Calculated properties

aqueous cleavage of the Si-O bond of Si(OH)2-O in the ring Si(OH)2O(Si(OH)2O)3 (a cluster model of SiO2) by HF, 3 additional explicit water molecules, 1 M etchant, associative mechanism | r2SCAN-D4/SMD//B3LYP-D4 (remark: this method missed its lab check) | Gibbs free energy barrier at 25 °C (largest rise from the reactants or any preceding minimum): 51.2 kJ/mol | log10 of the per-bond transition state theory rate in s⁻¹ at 25 °C in 1 M etchant: 3.8
free-standing (100) slab of cubic (Fm-3m) HfO2 with 8 cation layers, adsorbate-free, no symmetry breaking allowed | r2SCAN+rVV10 (remark: not checked against measurements; keeps its phase only while its symmetry is held) | mean interplanar spacing of cation planes 1 and 2 over both film surfaces, indexed from each surface inwards: 2.451 Å | mean interplanar spacing of cation planes 2 and 3 over both film surfaces, indexed from each surface inwards: 2.539 Å | mean interplanar spacing of cation planes 3 and 4 over both film surfaces, indexed from each surface inwards: 2.516 Å | mean interplanar spacing of cation planes 4 and 5 over both film surfaces, indexed from each surface inwards: 2.519 Å
low-density amorphous InGaZnO4 (4.75 g/cm³), Ga atom (bonded to 4 O and 1 H; to 5 O without the defect; 2.16 Å from the defect) at an O vacancy holding one H (charge -1; as H on metal; the missing O was bonded to 1 In, 2 Ga and 1 Zn; nearest metals Ga at 1.9 Å, Ga at 2.2 Å, In at 2.3 Å, Ga at 2.9 Å and Zn at 3.0 Å) | r²SCAN (remark: not checked against measurements; a learned potential made the glass; metals trap two of the electrons, and in HSE06 such forms are almost never as stable as charge +1; without the cell's charged background, about 0.2 eV higher per unit of positive charge; with the core hole its sign may differ) | Ga 1s binding energy shift in the initial-state approximation, relative to the Ga mean in the pristine film: -0.23 eV | defect-induced initial-state shift in the Ga 1s binding energy of the same atom: 0.09 eV
gas-phase ion-pair formation e⁻ + AlH2(NMe3) → AlH2⁻ + NMe3⁺ + e⁻ | PBE0-D3(BJ)//ωB97X-D3(BJ) (remark: not checked against measurements) | thermodynamic energy threshold E_thr at 0 K: 7.76 eV